Computed values

(101) tetragonal Cu5ScY4 surface (No. 123), 13.3 Å thick layer by HSE06 -> calculated band gap 0.00 eV
monoclinic Hg2CdS3 (No. 5), Bi incorporated on the Hg sublattice (BiHg), site fraction 1/8 by MACE-MPA-0+D3(BJ) (machine-learned potential) -> substitution energy -0.25 eV
rhombohedral ordered Cd0.25Zn0.75Se0.75Te0.25 (No. 160) by PET-OMAD-S (machine-learned potential) -> volume 25.1 Å³/atom
A15 RhCr3 by r2SCAN -> density of states within about 0.4 eV of the Fermi level 1.379 states/eV per atom
Li2PbMnCl6 (R-3) by HISS -> transverse speed of sound in a polycrystal 1.977 km/s, elastic Debye temperature 227.7 K
(110) cubic Fe2CrV surface (No. 216), 4.0 Å thick layer by SOGGA -> net moment 0.60 μB/atom
orthorhombic AgAu5Pd2 (No. 55), neutral vacancy on the Au sublattice (VAu) (site 2 of 3), supercell size: 32 atoms, reference: pure elements by PBEsol -> defect formation energy 1.28 eV
monoclinic PtLa4SeS2 (No. 10), Br incorporated on the S sublattice (BrS) (site 1 of 2), site fraction 1/8 by HSE06 -> substitution energy 1.62 eV
(100) tetragonal AlGaCu surface (No. 129), 16.3 Å thick layer by optB88-vdW -> work function 4.77 eV
LiNbO3-type zinc tin trioxide, Nb incorporated on the Sn sublattice (NbSn), dopant: Nb, 25% by optB88-vdW (remark: doubtful: the moment doesn't fit the electron count, so bands are partly filled on this k-mesh) -> calculated widest gap near the Fermi level 1.958 eV, calculated gap between filled and empty levels 0.000 eV; vs experiment: undoped ZnSnO3 (R3c): band gap 3.4 eV
(11-20) trigonal FeRbO6I surface (No. 149), 10.1 Å thick layer by r²SCAN+rVV10 (remark: doubtful: the run may have ended in a false, metastable or unconverged electronic or spin state) -> ionization energy 6.10 eV
monoclinic Cd2UO5 (No. 15), Se incorporated on the O sublattice (SeO) (site 2 of 3), site fraction 1/20 by DSH -> calculated widest gap near the Fermi level 3.842 eV, calculated gap between filled and empty levels 3.842 eV
hexagonal HCoOCl (No. 186), Fe incorporated on the Co sublattice (FeCo), dopant: Fe, 25% by PBEsol+DMFT -> largest lasting moment of a d shell in the paramagnet 3.871 μB, largest instantaneous moment of a d shell 3.887 μB
cubic InAuNi4 (No. 216), Hg incorporated on the Au sublattice (HgAu), site fraction 1/4 by HSE06 (remark: not the ground state; doubtful) -> density of states within about 0.4 eV of the Fermi level 0.647 states/eV per atom
anatase (titanium(IV) oxide) by WC (remark: doubtful: it includes the strain energy of another functional's geometry) -> energy of formation -3.11 eV/atom; vs experiment: formation enthalpy -939.7 kJ/mol, or -3.246 eV/atom (anatase, 298 K)
monoclinic Al3Ru6NbTi2 (No. 12), neutral vacancy on the Ru sublattice (VRu) (next to 4 Al, 1 Nb and 3 Ti), supercell size: 24 atoms, reference: pure elements by optB88-vdW (remark: doubtful: it includes the strain energy of another functional's geometry) -> defect formation energy 2.25 eV
monoclinic Ni5Pd2Co3 (No. 8), neutral vacancy on the Pd sublattice (VPd) (next to 2 Co, 6 Ni and 5 Pd), supercell size: 30 atoms, reference: pure elements by PBEsol -> defect formation energy 1.71 eV
PtAuAg2 (R-3m), (11-20) surface, 8.4 Å film by PBEsol -> surface energy 1.51 J/m2
SnGe3C2 (P3m1), (11-20) surface, 3.6 Å film by r2SCAN -> electron affinity 4.52 eV
tetragonal RhCa2 (No. 140), neutral vacancy on the Rh sublattice (VRh), calcium-rich, 24 atoms/cell by PBEsol -> defect formation energy 0.11 eV
andalusite (Al2SiO5), H incorporated on the O sublattice (HO) (site 4 of 4), site fraction 1/20 by RS-DDH -> calculated gap between filled and empty levels 3.786 eV, net spin moment of the cell 1 μB, largest spin moment on one atom 0.157 μB
(001) orthorhombic Al6Fe5 surface (No. 71), 5.9 Å thick layer by PBEsol+SOC -> net moment 0.51 μB/atom
CdAlSbSe (R3m), Bi substituting for Sb, 1 in 16 by PET-OMat-S (machine-learned potential) -> substitution energy 0.49 eV
LiMoOsAl (F-43m), (110) surface, 10.6 Å film by r²SCAN+SOC -> surface energy 2.45 J/m2